Simulation summary

We ran r2SCAN on r2SCAN+rVV10 geometries on intact adsorbed TaCl5 on OH-terminated amorphous SiO<sub>2</sub> (4.1 OH nm⁻²) (coverage 0.69 per nm²) (remark: one small patch, and a learned potential made the glass; the surface is metastable, as it has a lower form) and found that its shift of the vacuum level by the adsorbate (relative to the adsorbate-free surface) is 0.41 eV.
When intact adsorbed Mo(NMe2)4 on OH-terminated amorphous Al<sub>2</sub>O<sub>3</sub> (7.2 OH nm⁻²) (coverage 0.90 per nm²) is calculated with r2SCAN on r2SCAN+rVV10 geometries (remark: one small patch, and a learned potential made the glass; the surface is metastable, as it has a lower form; at best metastable, as a reacted form is lower), the shift of the vacuum level by the adsorbate (relative to the adsorbate-free surface) is -1.02 eV.